DFT results

Formula  System  Theory  Remark  sum of Mg atomic spin populations [electrons]  sum of O atomic spin populations [electrons]  sum of Sc atomic spin populations [electrons]
magnesia (MgO)  point defect Sc_Mg, charge 0, spin 1/2, about D4h symmetry  r2SCAN on HSE06 geometries  a mean over unlike nuclei or directions; another electronic state than HSE06's; not a gapped ground state in this method  0.16  0.24  0.60